At the ωB97M-V//ωB97X-D3(BJ) level, the gas-phase dissociation ZnH(NHtBu)⁻ → Zn(NHtBu) + H⁻ (remark: not checked against measurements; the ion is at best metastable) shows a ΔE of dissociation at 0 K of 2.44 eV. At the HSE06 on r2SCAN+rVV10 geometries level, a 4-layer stack of InSe in AbbA BccB CaaC AbbA stacking (stacking notation starts at the bottom, capitals mark anions) (remark: not checked against measurements) shows a computed band-gap energy of 1.50 eV. According to r2SCAN, Ta_Al in Al₇BN₈ [Cm] (ordered alloy, Wyckoff position 4b, coordinated by 4 N at an average distance of 1.90 Å) has a dNN(Ta–N) at q = +2 of 1.86 Å, an off-center displacement of Ta (charge state +2) of 0.11 Å, a dNN(Ta–N) at q = +1 of 1.99 Å, an off-center displacement of Ta (charge state +1) of 0.13 Å, a dNN(Ta–N) at q = 0 of 1.98 Å and an off-center displacement of Ta (charge state 0) of 0.14 Å. According to LAK on r2SCAN geometries, an O atom (bonded to 2 In and 1 Ga; 3.97 Å from the defect) at interstitial H (charge -1; as a hydroxyl; nearest metals In at 2.6 Å, In at 2.6 Å, In at 2.6 Å, In at 2.7 Å and In at 3.4 Å) in amorphous In-Ga-Zn oxide (In:Ga:Zn = 10:1:1) (remark: such values missed their lab check; a learned potential made the glass; it may ionize in a larger cell; metals trap two of the electrons, and in HSE06 such forms are almost never as stable as charge +1) has a ¹⁷O C_Q of 4.24 MHz. At the PBE0-D3(BJ) on r2SCAN+rVV10 geometries level, the reaction Si-O + HF → Si-F + H-O of one molecule with one Si-O bond in densified non-crystalline SiO₂ (scission of a representative 1.63 Å bond, with 4 O around the attacked silicon and 2 Si subtending 148° at the leaving oxygen) (remark: the same calculation in r2SCAN+rVV10 missed its lab check on reaction energies; the glass is a bond-switching model) shows an energy of the product minus that of the free molecule plus the empty glass of 0.51 eV. According to RPBE on rescaled rev-vdW-DF2 geometries, a single Ge-for-Nb substitution 0.7 Å under the terminating Si plane of NbSi₂(101̄2) (germanium relaxes away from the ideal site) (remark: the same calculation in rev-vdW-DF2 missed its lab check on pure metals; a host atom moved far off its site) has a substitutional formation energy E_form (Ge supplied by solid germanium, Nb removed to solid niobium) of 1.93 eV and an energy change on moving the impurity to this site from an equivalent site 4.1 Å below the surface of -2.38 eV. According to r2SCAN, Re substituting for Mo at the Σ5 (310)[001] symmetric tilt grain boundary in bcc Mo (one Re atom per 0.31 nm² of boundary, pulled along its normal at 0 K with the lateral lattice held, 52-site bicrystal 5.2 Å across at its narrowest with boundaries 13 Å apart) (remark: not checked against measurements) has a change in ideal tensile strength relative to the clean grain boundary of -10.2 %. According to r2SCAN + T-matrix and Boltzmann transport, In_Hf in baddeleyite-type HfO₂ (-1 charge state, excluding phonon scattering by free carriers, isotropic average) (remark: this method missed its lab check on dopants that give free carriers; the defect's scattering is probably a little low; the host's anharmonic force constants fit less well than usual) has a n_defect for a 10% reduction in κL at 300 K of 2.3e+20 cm⁻³. According to transition-state theory on r2SCAN+rVV10, the reaction SiH3CH3(g) → SiH2CH3* + H* (dissociative adsorption; SiH2CH3 goes to the Ga atom and H to the Ge atom) at the two atoms of one dimer (bare Ge and bare Ga) on bare germanium (001) wafer surface, 2×1 reconstructed (2.56 nm² simulation cell) (remark: this method missed its lab check on barriers; one fragment hasn't reached its own site) has a log10 of the gas-surface reaction rate in s⁻¹ per free site at a reactant gas pressure of 1 Torr and 300 °C of -0.7, a log10 of the gas-surface reaction rate in s⁻¹ per free site at a reactant gas pressure of 1 Torr and 400 °C of -0.3, a log10 of the gas-surface reaction rate in s⁻¹ per free site at a reactant gas pressure of 1 Torr and 500 °C of 0.0, a base-10 logarithm of the rate constant (s⁻¹) at 300 °C, with the adsorbed state as the initial state of 6.0, a base-10 logarithm of the rate constant (s⁻¹) at 400 °C, with the adsorbed state as the initial state of 6.9 and a base-10 logarithm of the rate constant (s⁻¹) at 500 °C, with the adsorbed state as the initial state of 7.6. At the LC-ωPBE-D3(BJ)/SMD//B3LYP-D4 level, aqueous germanium–germanium bond oxidation in the GeHF₂–GeH₃ cluster model of Ge with HO₂⁻ as the oxidant (reactants plus 3 explicit H2O, etchant conc. 1 M, multistep oxidative route) (remark: this method missed its lab check; no saddle was found, so a constrained structure stands in for it; in ωB97M-V/SMD it lies below a neighboring minimum, so is no barrier from that side) shows a relative Gibbs energy of TS1 (Ge-O formation, 25 °C, separated reactants taken as zero) of 19.1 kJ mol⁻¹. At the HISS level, C on Si's site near the interface of nitrided SiO2 on 4H-SiC(11-20) (3.7 Å into the 4H-SiC from interface 2, at a site bonded to 4 C, Fermi level at the VBM of 4H-SiC, against graphite and Si) (remark: one site in one model; not checked against measurements) shows a formation energy for a defect charge of +1 of 4.20 eV, a formation energy for a defect charge of 0 of 4.43 eV, a formation energy for a defect charge of -1 of 8.08 eV and a formation energy for a defect charge of -2 of 11.96 eV. At the r2SCAN level, an O atom (bonded to 3 In and 1 Zn; 3.52 Å from the defect) at an O vacancy (charge +2; the missing O was bonded to 1 Ga and 2 Zn; nearest metals Zn at 2.3 Å, Ga at 2.3 Å, Ga at 3.0 Å, Zn at 3.2 Å and Ga at 3.8 Å) in low-density a-InGaZnO₄ (ρ = 5.53 g/cm³) (remark: not checked against measurements; a learned potential made the glass; includes a lasting rearrangement of the glass; without the cell's charged background, about 0.2 eV higher per unit of positive charge; with the core hole its sign may differ) shows an initial-state O 1s core-level shift (CLS) from the mean O binding energy in the defect-free film of 0.20 eV and an initial-state oxygen 1s core-electron binding energy minus that of the same atom without the defect of 0.29 eV. According to rev-vdW-DF2, the reaction CH3C(C)CH2* → CH3C(C)CH* + H* on Al/Ni-terminated NiAl(110) (remark: this method missed its lab check) has a transition-state energy relative to the adsorbed reactant of 1.07 eV. According to a collision-limit estimate on ωB97M-V//PBE0-D3(BJ), the gas-phase reaction Hf(NHMe)(OMe)3 → Hf(OMe)3 + NHMe (remark: not checked against measurements) has an upper bound on log10(k∞/s⁻¹) at 200 °C of -23.3, an upper bound on log10(k∞/s⁻¹) at 300 °C of -15.7 and an upper bound on log10(k∞/s⁻¹) at 400 °C of -10.3. At the LC-ωPBE-D3(BJ)/SMD//B3LYP-D4 with no outer waters level, the electrode reaction [VOF₂(HF)(H₂O)₂]⁺ + H⁺ + e⁻ ⇄ [VF₃(H₂O)₃]⁺ in aqueous media (remark: the same calculation in ωB97M-V/SMD missed its lab check; the method's mean absolute error on like measurements is 0.44 V) shows a standard potential E° vs. SHE of 1.59 V. At the LAK level, ScNi2 [Fd-3m] (r2SCAN structure) shows a resistivity–mean free path product, constant-λ approximation of 12.8 ×10⁻¹⁶ Ω m². At the ωB97M-V//ωB97X-D3(BJ) level, the gas-phase dissociation MgEtCl → MgCl + C2H5 (remark: not checked against measurements) shows a bond dissociation energy at 0 K of 2.49 eV. According to HSE06, dual cation-doped m-Hf₀.₅Zr₀.₅O₂ (P21/c) with La on 6.25% and Al on 6.25% of cation sites and charge-compensating vacancies on 3.12% of O sites (cell and ions relaxed to zero stress, single Hf₁₄Zr₁₄La₂Al₂O₆₂ SQS cell) has an average clamped static dielectric constant of 19.7, a minimum principal static dielectric constant (clamped, constant strain) of 17.4, an ε2^S (static, ε1^S ≤ ε2^S ≤ ε3^S, principal values) of 19.2 and a largest eigenvalue of the static dielectric tensor at fixed strain of 22.4. At the HSE06 level, the N_O-V_Al associate in corundum (Al₂O₃) (charge -1, spin 1/2, about C1 symmetry, nucleus: O with 4 Al at 1.84 to 1.94 Å, 2.42 Å from the atom with the most spin) shows a PAW-sphere p spin population of the atom of 0.020 electrons. At the ωB97M-V//ωB97X-D3(BJ) level, the gas-phase dissociation PtCl4⁺ (rearranged) → PtCl3⁺ + Cl (remark: not checked against measurements; a ground state's spin is unsure) shows a ΔE of dissociation at 0 K of 1.47 eV. At the r2SCAN level, interstitial O in amorphous In-Ga-Zn oxide (In:Ga:Zn = 1:3:6) (charge -2, as an oxide ion, with O bonded to Zn at 1.95 Å, Zn at 1.99 Å, Zn at 2.07 Å, Ga at 2.11 Å) (remark: a learned potential made the glass) shows an ω_max of the defect (harmonic, host fixed) of 490 cm^-1 and a Bader charge on that O atom of -1.31 e. At the r2SCAN+rVV10 level, w-ZnO:Be with Be at 4.17% of cation sites (zero pressure, single Zn₄₆Be₂O₄₈ SQS realization, uniform (no nucleation or domain walls) switching through the layered hexagonal structure) shows a transition-state cell volume normalized per cation site of 22.09 Å^3, a ratio of lattice constants c/a at the transition state of 1.327 and a computed band-gap energy (at the transition state) of 1.58 eV. According to r2SCAN+rVV10, Ga/Ta co-substituted Pca2₁ Hf₀.₅Zr₀.₅O₂ (Ga on 6.25% of cation sites, Ta on 6.25% of cation sites) (at zero stress, one Hf₁₄Zr₁₄Ga₂Ta₂O₆₄ SQS realization, spatially uniform switching, roles of polar and spacer layers exchanged) (remark: not checked against measurements) has a ΔE between final and initial polarization states, E_final − E_initial, with dopants kept on their original sites of 9.0 meV per formula unit and a half of the polarisation reversal 2P_s along the c-axis of 49.4 μC/cm². At the rev-vdW-DF2 level, the reaction HCl* → Cl* + H* on Si-terminated MnP-type RhSi(011) (axes b < a < c) (remark: this method missed its lab check) shows a transition-state energy relative to the adsorbed reactant of 0.09 eV and a saddle-point energy with respect to the gaseous reactant of -0.25 eV.